Simulation summary

ωB97M-V/C-PCM//B3LYP-D4 gives hydrolytic cleavage of the germanium–silicon bond of the SiGe model compound Ge(SiH3)F2-SiH3 by H2O in an aqueous medium (neat H₂O, direct path not via an adduct, 3 added explicit H₂O) (remark: this method missed its lab check) a Gibbs free energy of association of the separated reactants into the reactant complex at 25 °C of 7.7 kJ mol⁻¹, a free energy of activation for the first step (Ge–O bond formation with Ge–Si bond scission and H transfer) measured from the separated reactants at 25 °C of 172.1 kJ mol⁻¹, a G_rel of the intermediate after bond scission and attachment of a new group to the center (25 °C, reference: separated reactants) of 168.6 kJ mol⁻¹, a free energy at 25 °C of the second activated complex (2 hydrogen transfers) relative to the sum of the individual reactant free energies of 171.8 kJ mol⁻¹ and a free energy of the product complex with respect to the isolated reactants at 25 °C of -5.6 kJ mol⁻¹.